DFT results

Compound	Method	Remark	Result
orthorhombic NdGaO3(001) on a perovskite LaRhO3(100) substrate	r²SCAN+rVV10 with HSE06 band edges	4f levels left out	ΔEv (film relative to the substrate) -1.63 eV; ΔEc (film relative to the substrate) 1.89 eV
orthorhombic YSi(010)/monoclinic Ba2Bi2O5(10-1)	r²SCAN+rVV10	this method failed a lab check: work of separation	work per unit area to separate the interface into two free surfaces 2.17 J m-2
chalcopyrite MgGeP2(001) on a zinc-blende BeTe(100) substrate, lattice match 2	r²SCAN+rVV10	not checked against measurements	ΔEv (film relative to the substrate) -0.76 eV; ΔEc (film relative to the substrate) -1.11 eV
Pm-3m VRh3(100) on P2/c GdTaO4(001)	r²SCAN+rVV10	-	shortest nearest-neighbor distance across the interface 1.85 Å; interface dipole potential 0.41 eV